Computed values

At the r2SCAN level, B2 MnNi [Pm-3m] shows a μ0M of 2.247 T and a magnitude of the spin polarisation P at the Fermi energy of 40 %.